antipolar o-HfO₂ (201) film (Pbca, freestanding, 5 cation layers thick), indexing cell: 10.0 × 5.2 × 5.0 Å, adsorbates: none by r2SCAN+rVV10 (remark: this method missed its lab check; it may have no barrier to the lower form; only metastable) => expansion (+) or contraction (−) of the 1–2 cation layer spacing relative to bulk (numbering starts at the face with the higher vacuum level) -23.0 %, expansion (+) or contraction (−) of the 2–3 cation layer spacing relative to bulk (numbering starts at the face with the higher vacuum level) 13.5 %, expansion (+) or contraction (−) of the 3–4 cation layer spacing relative to bulk (numbering starts at the face with the higher vacuum level) -2.6 %, expansion (+) or contraction (−) of the 4–5 cation layer spacing relative to bulk (numbering starts at the face with the higher vacuum level) -5.4 %
bare (111)-oriented iridium surface, N atom (in H3NSi3; bonded to 3 Si, and to Ir of the surface) of reacted trisilylamine (split into H3NSi3 (on Ir) and 6 × H (on Ir)), adsorbate coverage of 0.98 per nm² by r2SCAN+rVV10 (remark: other products may be lower) => smallest bond length d(N–Si) 1.81 Å, longest N–Si bond length 1.82 Å, N(adsorbate)-Ir(surface) bond distance 2.20 Å, Δz above the uppermost heavy atom of the adsorbate-free surface 2.2 Å
ion-pair production in the gas phase (e + PtOBr → PtO⁺ + Br⁻ + e) by CCSD(T)//ωB97X-D3(BJ) (remark: not checked against measurements; some of this molecule's thresholds have a large triples correction; a ground state's spin is unsure) => Eth (thermochemical, 0 K) 9.46 eV
reaction Ti(CH3CH(CH3)O)3(CH3C(CH3)O)* → Ti(CH3CH(CH3)O)3* + CH3C(CH3)O* on Si-terminated C49-TiSi2(021) (axes a < c < b) by r2SCAN+rVV10//rev-vdW-DF2 (remark: the same calculation in rev-vdW-DF2 missed its lab check; the barrier may be too low, as DFT didn't follow the whole path) => transition-state energy relative to the adsorbed reactant 1.47 eV
an isolated pair of neutral P and Cl atoms, lowest electronic state found, positive if the Cl end is positive by scalar-relativistic r2SCAN => electric dipole moment at an internuclear distance of 0.15 Å -1.31 D, electric dipole moment at an internuclear distance of 0.2 Å -0.78 D, electric dipole moment at an internuclear distance of 0.25 Å 0.32 D, electric dipole moment at an internuclear distance of 0.3 Å 0.46 D, electric dipole moment at an internuclear distance of 0.35 Å 0.12 D, electric dipole moment at an internuclear distance of 0.4 Å 0.55 D
H adsorbed on clean Al(100), coverage 12.6 nm⁻², removal of one surface atom as Al(g), 1.27 nm² slab cell by rev-vdW-DF2//r2SCAN+rVV10 (remark: not checked against measurements; an upper bound) => lowest removal energy found among the sites, with any ligands supplied by the surface 3.99 eV
a-InGaZnO (In:Ga:Zn = 2:1:2), In atom (bonded to 6 O; 3.63 Å from the defect) at interstitial H (charge -1; as H on metal; nearest metals Ga at 1.6 Å, Ga at 2.1 Å, Zn at 2.9 Å, Ga at 3.2 Å and Ga at 3.2 Å) by r²SCAN (remark: not checked against measurements; a learned potential made the glass; usually not the lowest form at this charge; without the cell's charged background, about 0.2 eV higher per unit of positive charge; with the core hole its sign may differ) => initial-state In 1s core-level shift (CLS) from the mean In binding energy in the defect-free film -0.32 eV, initial-state ΔBE(In 1s) vs. the same atom without the defect -0.01 eV
CCHC(O)CHC* → CCHCO* + CHC* on Ru(0001) by optB88-vdW//rev-vdW-DF2 (remark: not checked against measurements) => reaction energy with each species adsorbed separately 0.21 eV